First-principles data

1. LaPd2Ga [P63/mmc]: r2SCAN+SOC electronic density of states near the Fermi level (within about 0.2 eV) 0.508 states/eV per atom
2. IrRhZn4Si2 [P-6m2], (11-20) surface, 6.0 Å film: DFT (r2SCAN) (remark: doubtful) electronic density of states near the Fermi level (within about 0.2 eV) 0.436 states/eV per atom
3. (110)-oriented Mg3Zn2Sn surface [P4/mmm], 9.4 Å film: DFT (LDA) electronic density of states near the Fermi level (within about 0.2 eV) 0.385 states/eV per atom
4. SnAs [R3m]: DFT (LDA) electronic density of states near the Fermi level (within about 0.2 eV) 0.080 states/eV per atom